r2SCAN on r2SCAN+rVV10 geometries gives a surface O atom (bonded to Si; accepting an H bond from F; 0.1 Å above the adsorbate-free surface's top heavy atom) beside reacted atomic F (turned into HF (with H from the slab, with no bond to the surface)) on α-cristobalite SiO2(101) with 4.9 single silanols per nm² (coverage 0.61 per nm²) (remark: other products may be lower; less sure, as electrons probably drifted into a level that the hole pulls down) a QTAIM charge of O in the presence of the core hole, including the hole's charge of -0.79 e and a local spin moment of O in the presence of the core hole of 0.05 μ_B.

DFT-r2SCAN predicts that the niobium–nitrogen complex (Nb(Zr)–N(O)) in baddeleyite (ZrO2) (charge 0, on the O site with 4 Zr at 2.15 to 2.27 Å, atom: O with 1 Nb at 1.97 Å and 2 Zr at 2.14 to 2.21 Å, 2.0 Å from the defect) has a ground-state q_Bader(O) of -1.25 e and a Bader charge difference Δq of O (defective minus pristine crystal) of 0.05 e.